First-principles data

According to LAK on r2SCAN geometries, an O atom (bonded to 1 In, 1 Ga and 2 Zn; 3.47 Å from the defect) at interstitial H (charge +1; as a hydroxyl; nearest metals Ga at 2.3 Å, Zn at 2.6 Å, Zn at 2.7 Å, Ga at 2.9 Å and In at 3.1 Å) in underdense amorphous InGaZnO4 of density 5.53 g/cm³ (remark: such values missed their lab check; a learned potential made the glass) has a ¹⁷O quadrupolar coupling constant C_Q of 3.32 MHz.